First-principles data

## non-crystalline HfO2 with 6.7 surface OH groups per square nanometer, reaction O-H* + Hf(NMe2)4 → O-Hf(NMe2)3* + HNMe2 (Hf(NMe2)4 = tetrakis(dimethylamido)hafnium) at a full inhibitor layer of octylphosphonic acid (bound by OctPO3H2 + OH* → PC8H17O3* + H* + H2O; 5.0 per nm²), less one molecule per cell,, 1.19 nm² cell
optB88-vdW//r2SCAN+rVV10 results
remark: not checked against measurements; from a constrained structure, not a true saddle; one patch of a glass that a learned potential made; the reference layer relaxed to a lower form
energy of the transition state with respect to the separated reactants: 4.69 eV
Ea from the adsorbed state: 5.75 eV
inhibitor-induced shift in transition-state energy (inhibited minus uninhibited surface, each at its best site): 6.71 eV

## bare Ru(0001) versus aminated monoclinic HfO2(001), with 3.8 bridging NH2 and 3.8 bridging OH per nm², initial uptake of tricarbonyl(trimethylenemethane)ruthenium with no inhibitor, precursor at 10 Pa
transition-state theory on rev-vdW-DF2//r2SCAN+rVV10 (no better than guessing on published processes) results
remark: this method missed its lab check on sticking probabilities; first steps on ideal surfaces, not a film's selectivity; the limits are for a further step that takes 1 s or no time; the slab has a lower form; this approach missed its lab check on selectivity; uptake on Ru(0001) may be too high; uptake on nitrided HfO2 may be too low
lower limit of log10 of the uptake rate on Ru(0001) over that on nitrided HfO2 (150 °C): 17.4
lower limit of log10 of the uptake rate on Ru(0001) over that on nitrided HfO2 (250 °C): 14.8
lower limit of log10 of the uptake rate on Ru(0001) over that on nitrided HfO2 (350 °C): 13.0
upper limit of log10 of the uptake rate on Ru(0001) over that on nitrided HfO2 (150 °C): 19.1
upper limit of log10 of the uptake rate on Ru(0001) over that on nitrided HfO2 (250 °C): 16.2
upper limit of log10 of the uptake rate on Ru(0001) over that on nitrided HfO2 (350 °C): 14.1

## bare W(110), reaction MoO2(acac)2 → C10H13MoO6* + H* (by C-H scission; MoO2(acac)2 = bis(acetylacetonato)dioxomolybdenum) at a full inhibitor layer of bis(dimethylamino)dimethylsilane (bound by SiMe2(NMe2)2 → SiC4H12N* + C2H6N*; 1.3 per nm²), less one molecule per cell,, 1.48 nm² cell
rev-vdW-DF2//r2SCAN+rVV10 results
remark: not checked against measurements
energy of the transition state with respect to the separated reactants: -4.84 eV
Ea from the adsorbed state: 0.43 eV
inhibitor-induced shift in transition-state energy (inhibited minus uninhibited surface, each at its best site): 0.58 eV
reaction energy with the products still adsorbed, referenced to the separated reactants: -5.68 eV

## native oxide of tungsten, modeled as amorphous WO3 with 4.1 OH per nm², MoCl5 adsorbed on a full inhibitor layer of 3-hexyne (bound by hexyne + H* → C6H11*; 2.7 per nm²), 1.46 nm² cell
transition-state theory on HSE06-D3(BJ)//r2SCAN+rVV10 results
remark: not checked against measurements; one patch of a glass that a learned potential made; with estimated vibrations
Arrhenius desorption activation energy of the intact molecule at 400 °C: 0.72 eV
log10[k_des,mol (s⁻¹)] at 250 °C: 9.6
log10[k_des,mol (s⁻¹)] at 400 °C: 11.2
log10[k_des,mol (s⁻¹)] at 550 °C: 12.1

## Ru(0001) (clean surface), reaction Ru-[C4H10Si]* + HfCl4 → Ru-HfCl3* + [C4H10Si]Cl at a full inhibitor layer of butylsilane (bound by SiH3(nBu) → SiC4H10* + H2; 6.3 per nm²), 1.57 nm² cell
optB88-vdW//r2SCAN+rVV10 results
remark: not checked against measurements; from a constrained structure, not a true saddle; the reference layer relaxed to a lower form
energy of the transition state with respect to the separated reactants: 4.76 eV
Ea from the adsorbed state: 5.23 eV

## GaN(0001), with OH on three in four of the top Ga atoms and H2O on the rest, reaction O-H* + MoF6 → O-MoF5* + HF, 1.05 nm² cell
HSE06-D3(BJ)//r2SCAN+rVV10 results
remark: not checked against measurements; the polar slab has an unscreened field; the slab has a lower form
reaction energy with the products still adsorbed, referenced to the separated reactants: -1.42 eV
overall reaction energy, separated reactants to separated products: -0.60 eV
ΔE_rxn (separated reactants → separated products, surface annealed): -1.05 eV
energy cost of desorbing the volatile by-product: 0.82 eV

## non-crystalline Al2O3 with 7.2 surface OH groups per square nanometer, (cyclopentadienyl)indium adsorbed on a full inhibitor layer of (dimethylamino)trimethylsilane (bound by SiMe3(NMe2) + H* → SiC3H9* + C2H7N; 2.7 per nm²), 1.11 nm² cell
transition-state theory on optB88-vdW//r2SCAN+rVV10 results
remark: not checked against measurements; one patch of a glass that a learned potential made; the slab has a lower form; with estimated vibrations
Arrhenius desorption activation energy of the intact molecule at 250 °C: 0.62 eV
log10[k_des,mol (s⁻¹)] at 150 °C: 8.7
log10[k_des,mol (s⁻¹)] at 250 °C: 10.2
log10[k_des,mol (s⁻¹)] at 350 °C: 11.1

## Cu(111) (clean surface), reaction Ru(EtCp)(dmpd) → Ru(dmpd)* + EtCp* (Ru(EtCp)(dmpd) = (2,4-dimethylpentadienyl)(ethylcyclopentadienyl)ruthenium) at a full inhibitor layer of aniline (bound by aniline → C6H6N* + ½ H2; 5.4 per nm²), 1.48 nm² cell, gas at 10 Pa
transition-state theory on r2SCAN+rVV10 results
remark: not checked against measurements; a surface atom is drawn up, over an unknown barrier; from a constrained structure, not a true saddle; with estimated vibrations
Arrhenius activation energy of the reaction from the adsorbed state at 250 °C: 3.35 eV
log10 of the frequency factor for reaction of the adsorbed molecule in s⁻¹ at 250 °C: 13.6
log10(k/s⁻¹) from the adsorbed state at 250 °C: -18.6
log10 of the reaction probability at 250 °C: -33.6

## bare NiSi(010), in the setting Pnma, whose b is the shortest axis, bis(ethylcyclopentadienyl)ruthenium adsorbed, 1.13 nm² cell
rev-vdW-DF2//r2SCAN+rVV10 results
remark: not checked against measurements; crowded by its periodic images; the adsorbed molecule has a nearly broken bond; the slab has a lower form
molecular E_ads, negative for exothermic adsorption: -1.96 eV

## Si0.5Ge0.5(100)-(2×1):Cl with one Cl bonded to each dimer atom versus amorphous SiO2 with 4.1 OH per square nanometre, initial uptake of SiH3Cl with no inhibitor, precursor at 10 Pa
transition-state theory on ωB97M-V//r2SCAN+rVV10 (no better than guessing on published processes) results
remark: r2SCAN+rVV10 missed its lab check on sticking probabilities; first steps on ideal surfaces, not a film's selectivity; one patch of a glass that a learned potential made; the limits are for a further step that takes 1 s or no time; the slab has a lower form; this approach missed its lab check on selectivity; uptake on Cl-terminated SiGe may be too low
log10[r_uptake(Cl-terminated SiGe)/r_uptake(SiO2)] at 400 °C (lower bound): -16.6
log10[r_uptake(Cl-terminated SiGe)/r_uptake(SiO2)] at 500 °C (lower bound): -16.2
log10[r_uptake(Cl-terminated SiGe)/r_uptake(SiO2)] at 600 °C (lower bound): -15.9
upper limit at 400 °C of the common logarithm of the rate of uptake on SiGe with Cl termination normalised to that on SiO2: -6.2
upper limit at 500 °C of the common logarithm of the rate of uptake on SiGe with Cl termination normalised to that on SiO2: -5.3
upper limit at 600 °C of the common logarithm of the rate of uptake on SiGe with Cl termination normalised to that on SiO2: -4.7

## Rh(111) (clean surface), reaction [C5H14NSi]* + Ru(EtCp)2 → EtCp* + [C5H14NSi]Ru(EtCp)* (Ru(EtCp)2 = bis(ethylcyclopentadienyl)ruthenium) at a full inhibitor layer of (dimethylamino)trimethylsilane (bound by SiMe3(NMe2) → SiC5H14N* + ½ H2; 2.0 per nm²), 0.99 nm² cell, gas at 10 Pa
transition-state theory on optB88-vdW//r2SCAN+rVV10 results
remark: not checked against measurements; crowded by its periodic images; from a constrained structure, not a true saddle; its electronic state is in doubt; r2SCAN+rVV10's magnetism here may be an artefact; the final products' energy is unknown; with estimated vibrations
log10(net TOF / s⁻¹) at 150 °C, without competing reactions: -58.8
log10(net TOF / s⁻¹) at 250 °C, without competing reactions: -47.5
log10(net TOF / s⁻¹) at 350 °C, without competing reactions: -40.1

## clean TiN(100), reaction RuCpEt(CO)2 → Ru(C5H5)(CO)2* + Et* (RuCpEt(CO)2 = dicarbonyl(cyclopentadienyl)(ethyl)ruthenium) at a full inhibitor layer of bis(dimethylamino)dimethylsilane (bound by SiMe2(NMe2)2 → SiC4H12N* + C2H6N*; 1.1 per nm²), less one molecule per cell,, 1.78 nm² cell
optB88-vdW//r2SCAN+rVV10 results
remark: not checked against measurements
reaction energy with the products still adsorbed, referenced to the separated reactants: -1.87 eV

## OH-terminated amorphous Ta2O5 (4.7 OH per nm²) carrying O-Ru(C5H5)(CO)2* formed via O-H* + RuCpEt(CO)2 → O-Ru(C5H5)(CO)2* + C2H6, reaction Ru(C5H5)(CO)2* + H2 → RuH(C5H5)(CO)2* + H* (with that H on an atom that held the fragment, and then RuC7H6O2 leaves to the gas), 1.27 nm² cell
HSE06-D3(BJ)//r2SCAN+rVV10 results
remark: not checked against measurements; one patch of a glass that a learned potential made; the slab has a lower form
Ea from the adsorbed state: 1.30 eV
energy of the transition state with respect to the separated reactants: 1.20 eV
reaction energy with the products still adsorbed, referenced to the separated reactants: -0.68 eV
overall reaction energy, separated reactants to separated products: 0.52 eV
energy cost of desorbing the volatile by-product: 1.20 eV

## bare C54 TiSi2(001) surface, reaction C2H3O2* + H2 → AcOH + H* at a full inhibitor layer of acetic acid (bound by AcOH → C2H3O2* + H*; 3.2 per nm²), 1.57 nm² cell
r2SCAN+rVV10 results
remark: this method missed its lab check on layers' densities and losses; other bonds change too; the slab has a lower form
reaction energy with the products still adsorbed, referenced to the separated reactants: 0.64 eV
overall reaction energy, separated reactants to separated products: 1.59 eV
energy cost of desorbing the volatile by-product: 0.96 eV

## ZnO(0001) (wurtzite, hydroxylated, bridging OH 5.6/nm²), reaction Ru(EtCp)2 → Ru(EtCp)* + EtCp* (Ru(EtCp)2 = bis(ethylcyclopentadienyl)ruthenium) at a full inhibitor layer of aniline (bound by aniline + OH* → C6H6N* + H2O; 4.9 per nm²), 1.44 nm² cell
optB88-vdW//r2SCAN+rVV10 results
remark: not checked against measurements; from a constrained structure, not a true saddle; the polar slab has an unscreened field
energy of the transition state with respect to the separated reactants: 8.69 eV
Ea from the adsorbed state: 9.67 eV
inhibitor-induced shift in transition-state energy (inhibited minus uninhibited surface, each at its best site): 8.36 eV

## bare Pt(111), reaction C4H9S* → C4H9* + S* at a full inhibitor layer of butanethiol (bound by BuSH → C4H9S* + ½ H2; 5.4 per nm²), 1.67 nm² cell
r2SCAN+rVV10 results
remark: the reference surface relaxed to a lower form
Bader partial charge on the reacting Pt atom in the transition-state structure: 0.07 e
Bader partial charge on the reacting C atom in the transition-state structure: -0.09 e
Bader partial charge on the reacting S atom in the transition-state structure: -0.12 e

## a-Si3N4 slab terminated by NH2 (4.3 nm⁻²) and NH (4.3 nm⁻²), reaction C11H19O2* + H2O → Hthd + OH* at a full inhibitor layer of 2,2,6,6-tetramethyl-3,5-heptanedione (enol) (bound by Hthd + NH2* → C11H19O2* + NH3; 1.7 per nm²), 1.16 nm² cell, gas at 10 Pa
transition-state theory on rev-vdW-DF2//r2SCAN+rVV10 results
remark: r2SCAN+rVV10 missed its lab check on layers' densities and losses; crowded by its periodic images; its edge-sharing tetrahedra may be unusually reactive; one patch of a glass that a learned potential made; the slab has a lower form
Arrhenius activation energy of the reaction from the adsorbed state at 250 °C: 0.70 eV
log10(k/s⁻¹) from the adsorbed state at 250 °C: 4.0

## non-crystalline SiO2 with 4.1 surface OH groups per square nanometer, reaction Mo(MeCp)(CO)2(NO) → Mo(MeCp)(CO)(NO)* + CO (Mo(MeCp)(CO)2(NO) = dicarbonyl(methylcyclopentadienyl)(nitrosyl)molybdenum) at a full inhibitor layer of (dimethylamino)trimethylsilane (bound by SiMe3(NMe2) + H* → SiC3H9* + C2H7N; 2.8 per nm²), less one molecule per cell,, 1.45 nm² cell
HSE06-D3(BJ)//r2SCAN+rVV10 results
remark: not checked against measurements; an unconfirmed saddle; one patch of a glass that a learned potential made; the slab has a lower form
energy of the transition state with respect to the separated reactants: 1.08 eV
Ea from the adsorbed state: 1.88 eV
inhibitor-induced shift in transition-state energy (inhibited minus uninhibited surface, each at its best site): 0.29 eV

## Si(100)-(2×1), with one NH2 and one H on each dimer, and every NH2 on the same side of the row, reaction Si-H* + Ru(tmm)(CO)3 → Si-Ru(CO)3(tmm·H)* (Ru(tmm)(CO)3 = tricarbonyl(trimethylenemethane)ruthenium) at a full inhibitor layer of butanethiol (bound by BuSH + NH2* → C4H9S* + NH3; 3.4 per nm²), less one molecule per cell,, 1.18 nm² cell
r2SCAN+rVV10 results
remark: not checked against measurements; its electronic state is in doubt
energy of the transition state with respect to the separated reactants: 1.17 eV
Ea from the adsorbed state: 1.78 eV
inhibitor-induced shift in transition-state energy (inhibited minus uninhibited surface, each at its best site): -0.09 eV

## bare Si(100), with buckled dimers (p(2×2)) versus amorphous HfO2 with 6.7 OH per nm², initial uptake of Ge2H6 with no inhibitor, precursor at 10 Pa
transition-state theory on rev-vdW-DF2//r2SCAN+rVV10 (no better than guessing on published processes) results
remark: this method missed its lab check on sticking probabilities; first steps on ideal surfaces, not a film's selectivity; one patch of a glass that a learned potential made; the limits are for a further step that takes 1 s or no time; this approach missed its lab check on selectivity; uptake on HfO2 is rough
lower bound on log10 of the ratio of the uptake rate on bare Si to that on HfO2 at 400 °C: 5.6
lower bound on log10 of the ratio of the uptake rate on bare Si to that on HfO2 at 500 °C: 4.3
lower bound on log10 of the ratio of the uptake rate on bare Si to that on HfO2 at 600 °C: 2.5
upper limit at 400 °C of log10(uptake rate on bare Si / uptake rate on HfO2): 8.5
upper limit at 500 °C of log10(uptake rate on bare Si / uptake rate on HfO2): 6.9
upper limit at 600 °C of log10(uptake rate on bare Si / uptake rate on HfO2): 7.3

## amorphous MoO3 surface bearing 4.1 OH groups per square nanometer, a model of the native oxide on Mo metal, reaction Ru(cymene)(chd) → Ru(cymene)* + chd (Ru(cymene)(chd) = (1,3-cyclohexadiene)(p-cymene)ruthenium), 1.46 nm² cell
optB88-vdW//r2SCAN+rVV10 results
remark: r2SCAN+rVV10 missed its lab check on barriers; a lower path may exist; from a constrained structure, not a true saddle; its electronic state is in doubt; one patch of a glass that a learned potential made
Ea from the adsorbed state: 1.45 eV
energy of the transition state with respect to the separated reactants: -0.68 eV

## H-passivated Ge(100)-2×1 with each dimer atom bonded to one H, reaction MoCl5 → MoCl4* + Cl*, 1.28 nm² cell
optB88-vdW//r2SCAN+rVV10 results
remark: r2SCAN+rVV10 missed its lab check on barriers; a lower path may exist; an electron probably moves on adsorption
Ea from the adsorbed state: 1.07 eV

## Mo(110) (clean surface), reaction MoF6 → MoF5* + F* at a full inhibitor layer of pyridine (bound by pyridine → C5H4N* + ½ H2; 4.6 per nm²), 1.54 nm² cell, gas at 10 Pa
transition-state theory on optB88-vdW//r2SCAN+rVV10 results
remark: not checked against measurements; each molecule is taken to wait as the bound ion; from a constrained structure, not a true saddle; the adsorbed precursor is ionized, so this holds only at about one per cell; the product can fall back, so it assumes a further step that takes 1 s; the top may be a constrained point on the way into the layer; with estimated vibrations
log10(net TOF / s⁻¹) at 250 °C, without competing reactions: -12.3
log10(net TOF / s⁻¹) at 400 °C, without competing reactions: -9.8
log10(net TOF / s⁻¹) at 550 °C, without competing reactions: -8.2